First-principles data

rock-salt PbTe by GW (G₀W₀@PBE) → calculated direct gap Eg,dir 0.990 eV [observed: smallest direct gap 0.32 eV (rocksalt, 300 K, direct)]
Pb2Mg2TeSe3 in R3m, No. 160 by PBE0 → calculated direct gap Eg,dir 2.328 eV
cadmium zinc telluride (CdZnTe2) in R3m, No. 160, +3.6% shear strain between [1-100] and [0001] by revPBE+D3(BJ)+U → calculated direct gap Eg,dir 1.017 eV
SnTi2Sr2BaO9 in P3m1, No. 156, +3% biaxial strain in the (11-20) plane, other dimensions held by rSCAN → calculated direct gap Eg,dir 2.955 eV
Mo2SSe3, free-standing 2D crystal by LDA (VWN) → calculated direct gap Eg,dir 1.474 eV
rubidium tantalum niobium oxide (Rb2TaNbO6) in Pm, No. 6, on the lattice of K2TaNbO6 by PBE0@PBE → calculated direct gap Eg,dir 4.702 eV
SnGe5Se2Te4 in Cm, No. 8 by HSE06@PBE → calculated direct gap Eg,dir 0.936 eV
rubidium calcium zinc fluoride (Rb2CaZnF6) in P4/mmm, No. 123 by HSE06@PBE → calculated direct gap Eg,dir 8.059 eV
ZnSiN2 in R-3m, No. 166, on the lattice of ZnGeN2 by HSE06@PBE → calculated direct gap Eg,dir 3.405 eV
zinc bismuth sulfide (ZnBi2S4), free-standing 2D crystal by HSEsol → calculated direct gap Eg,dir 2.001 eV
Tl2ClI in Amm2, No. 38 by GLLB-SC → calculated direct gap Eg,dir 2.833 eV
KCsHCl in P4mm, No. 99, -1.2% uniaxial strain along [001] by HSE06@PBE → calculated direct gap Eg,dir 4.307 eV